LDA predicts that In2Ge2Ga2Te5Se (space group Amm2) has a calculated band gap of 0.00 eV.
r²SCAN+D3(BJ) gives Sr2AuP (space group Fm-3m) a calculated band gap of 0.81 eV.
B3LYP gives CdS (space group P3221) a calculated band gap of 2.26 eV. In experiments on CdS (P63mc), the band gap is 2.42 eV (bulk).
HSE06 predicts that Hg2SnSiSb4 (space group I-4, no. 82) has a calculated band gap of 0.00 eV.